First-principles data

DFT-PBEsol run on NaLiTa2O6 (sodium lithium tantalum oxide) (R3) finished: average volume per atom = 11.3 Å³/atom
DFT-PBE run on Cd2HgS2Se (P3m1), Bi substituting for Se, 1 in 4 (remark: doubtful: the moment doesn't fit the electron count, so bands are partly filled on this k-mesh) finished: M_tot per cell = 0.667 Bohr magnetons, maximum spin magnetic moment on a single atom = 0.197 Bohr magnetons
DFT-PBEsol run on HfZrN2 (hafnium zirconium nitride) (R-3m), Pb-on-Zr substitution (Pb_Zr), substituted fraction x = 1/7 finished: ΔE_sub = 6.89 eV
DFT-PBE run on HfTi2N3 (hafnium titanium nitride) (P-3m1) (remark: without LO-TO splitting) finished: highest phonon wavenumber at q = 0 (without LO–TO splitting) = 553 1/cm